DFT results

## atomic Si adsorbate/Rh(211) system
rev-vdW-DF2 results
shortest bond from adsorbate Si to surface Rh: 2.36 Å